Calculated properties

## RhPtNiGa (F-43m)
PBEsol+DMFT results
maximum long-time d-shell magnetic moment in the paramagnetic phase: 0.662 μB
largest equal-time local magnetic moment of any d shell: 1.179 μB